DFT results

## gas-phase dissociative electron attachment e⁻ + AlEtCl2 → AlEtCl + Cl⁻
PBE0-D3(BJ)//ωB97X-D3(BJ) results
remark: not checked against measurements
thermochemical onset at 0 K: 1.44 eV

## reaction CH2(SiCl3)2(g) + e⁻ → SiCl3CH2⁺(g, rearranged) + SiCl3(g) + 2e⁻, parent molecule: bis(trichlorosilyl)methane
CCSD(T)//ωB97X-D3(BJ) results
remark: not checked against measurements
thermochemical onset at 0 K: 12.64 eV

## gas-phase dissociative electron attachment e⁻ + Mo(MeCp)(CO)2 → Mo(CO)2 + MeCp⁻
B2GP-PLYP-D3(BJ)//ωB97X-D3(BJ) results
remark: not checked against measurements; a ground state's spin is unsure
thermochemical onset at 0 K: 2.96 eV

## gas-phase reaction e + NH2Br → NH2 + Br⁺ + 2e
CCSD(T)//ωB97X-D3(BJ) results
remark: not checked against measurements
thermochemical onset at 0 K: 13.78 eV

## the gas-phase ion-pair formation e⁻ + Ni(N2) → Ni⁻ + N2⁺ + e⁻
CCSD(T)//ωB97X-D3(BJ) results
remark: not checked against measurements; some of this molecule's thresholds have a large triples correction
thermochemical onset at 0 K: 15.30 eV

## gas-phase dissociative electron attachment e⁻ + Sb(OMe) → Sb + OCH3⁻
CCSD(T)//ωB97X-D3(BJ) results
remark: not checked against measurements
thermochemical onset at 0 K: 0.91 eV

## the gas-phase dissociative ionization e⁻ + TiMeF2 → TiMeF⁺ + F + 2 e⁻
PBE0-D3(BJ)//ωB97X-D3(BJ) results
remark: not checked against measurements
thermochemical onset at 0 K: 13.52 eV

## gas-phase electron–RuClBr3 collision process yielding the RuClBr2⁺ fragment ion, a neutral Br atom and 2 free electrons
B2GP-PLYP-D3(BJ)//ωB97X-D3(BJ) results
remark: not checked against measurements; a ground state's spin is unsure
thermochemical onset at 0 K: 11.28 eV

## gas-phase dissociative electron attachment e⁻ + Ta(NtBu)H2 → TaH2 + NtBu⁻
B2GP-PLYP-D3(BJ)//ωB97X-D3(BJ) results
remark: not checked against measurements; a ground state's spin is unsure
thermochemical onset at 0 K: 6.52 eV

## the gas-phase dissociative electron attachment e⁻ + SnF(dmamp) → SnF + dmamp⁻, dmamp: 1-dimethylamino-2-methyl-2-propoxo
r²SCAN-D4//ωB97X-D3(BJ) results
remark: not checked against measurements
thermochemical onset at 0 K: 2.34 eV

## gas-phase ion-pair formation e⁻ + GeHMeCl → GeMeCl⁺ + H⁻ + e⁻
PBE0-D3(BJ)//ωB97X-D3(BJ) results
remark: not checked against measurements
thermochemical onset at 0 K: 9.94 eV

## the gas-phase dissociative ionization e⁻ + NHiPr → NiPr + H⁺ + 2 e⁻, parent molecule: isopropylaminyl radical
CCSD(T)//ωB97X-D3(BJ) results
remark: not checked against measurements
thermochemical onset at 0 K: 17.23 eV

## As(OH)2⁻ formation through loss of neutral OH in DEA to gaseous As(OH)3
r²SCAN-D4//ωB97X-D3(BJ) results
remark: not checked against measurements
thermochemical onset at 0 K: 3.10 eV

## gas-phase ion-pair formation e⁻ + Al(Me-amd) → Al⁺ + Me-amd⁻ + e⁻, Me-amd: N,N'-dimethylacetamidinato
ωB97M-V//ωB97X-D3(BJ) results
remark: not checked against measurements
thermochemical onset at 0 K: 8.38 eV

## the gas-phase dissociative electron attachment e⁻ + SiHClI2 → SiHClI + I⁻
CCSD(T)//ωB97X-D3(BJ) results
remark: not checked against measurements
thermochemical onset at 0 K: 0.06 eV

## SOBr⁻ + O dissociation channel of electron attachment to an isolated SO2Br molecule
B2GP-PLYP-D3(BJ)//ωB97X-D3(BJ) results
remark: not checked against measurements; a ground state's spin is unsure
thermochemical onset at 0 K: 1.58 eV

## gas-phase dissociative ionization e⁻ + GeMe3(tBu) → GeMe3 + tBu⁺ + 2 e⁻
B2GP-PLYP-D3(BJ)//ωB97X-D3(BJ) results
remark: not checked against measurements
thermochemical onset at 0 K: 9.82 eV

## gas-phase reaction e + BF2(OH2) → H2O⁺ + BF2 + 2e
ωB97M-V//ωB97X-D3(BJ) results
remark: not checked against measurements
thermochemical onset at 0 K: 12.70 eV

## the gas-phase ion-pair formation e⁻ + SiMe2(vinyl) → SiMe(vinyl)⁺ + CH3⁻ + e⁻
PBE0-D3(BJ)//ωB97X-D3(BJ) results
remark: not checked against measurements
thermochemical onset at 0 K: 10.37 eV

## gas-phase dissociative ionization e⁻ + GeMeCl → GeCl⁺ + CH3 + 2 e⁻
B2GP-PLYP-D3(BJ)//ωB97X-D3(BJ) results
remark: not checked against measurements
thermochemical onset at 0 K: 10.01 eV

## gas-phase dissociative electron attachment e⁻ + AlMe(CF3) → Al(CF3) + CH3⁻
PBE0-D3(BJ)//ωB97X-D3(BJ) results
remark: not checked against measurements
thermochemical onset at 0 K: 2.03 eV

## gas-phase dissociative electron attachment e⁻ + AlMe2(OSiH3) → AlMe2⁻ + SiH3O
CCSD(T)//ωB97X-D3(BJ) results
remark: not checked against measurements
thermochemical onset at 0 K: 5.03 eV

## gas-phase ion-pair formation e⁻ + AlH(OMe)2 → Al(OMe)2⁺ + H⁻ + e⁻
PBE0-D3(BJ)//ωB97X-D3(BJ) results
remark: not checked against measurements
thermochemical onset at 0 K: 9.82 eV

## reaction NiO(OH)(g) + e⁻ → NiO⁺(g) + OH⁻(g) + e⁻
ωB97M-V//ωB97X-D3(BJ) results
remark: not checked against measurements
thermochemical onset at 0 K: 10.86 eV

## gas-phase reaction e + SnF(OH)2 → Sn(OH)2 + F⁺ + 2e
B2GP-PLYP-D3(BJ)//ωB97X-D3(BJ) results
remark: not checked against measurements
thermochemical onset at 0 K: 20.15 eV

## Ge(OH)⁻ formation through loss of neutral OH in DEA to gaseous Ge(OH)2
B2GP-PLYP-D3(BJ)//ωB97X-D3(BJ) results
remark: not checked against measurements
thermochemical onset at 0 K: 3.99 eV

## the gas-phase dissociative ionization e⁻ + AlH(NMe2)2 → AlH(NMe2) + NMe2⁺ + 2 e⁻
r²SCAN-D4//ωB97X-D3(BJ) results
remark: not checked against measurements; a ground state's spin is unsure; the ion is taken intact, though it has a lower isomer
thermochemical onset at 0 K: 12.19 eV

## gas-phase dissociative electron attachment e⁻ + tBuOH → (CH3)2COH + CH3⁻, parent molecule: tert-butanol
ωB97M-V//ωB97X-D3(BJ) results
remark: not checked against measurements
thermochemical onset at 0 K: 3.56 eV

## polar dissociation of an isolated GaH3(NH3) molecule to GaH3⁻ and NH3⁺ by electron impact
r²SCAN-D4//ωB97X-D3(BJ) results
remark: not checked against measurements
thermochemical onset at 0 K: 10.37 eV

## gas-phase dissociative electron attachment e⁻ + GaCl2(OtBu) → GaCl2 + OtBu⁻
PBE0-D3(BJ)//ωB97X-D3(BJ) results
remark: not checked against measurements
thermochemical onset at 0 K: 1.89 eV

## gas-phase ion-pair formation e⁻ + Et2O → CH3CHOCH2CH3⁺ + H⁻ + e⁻, parent molecule: diethyl ether
CCSD(T)//ωB97X-D3(BJ) results
remark: not checked against measurements
thermochemical onset at 0 K: 9.43 eV

## gas-phase dissociative electron attachment e⁻ + SiH2(nPr) → SiH(nPr)⁻ + H
CCSD(T)//ωB97X-D3(BJ) results
remark: not checked against measurements
thermochemical onset at 0 K: 2.08 eV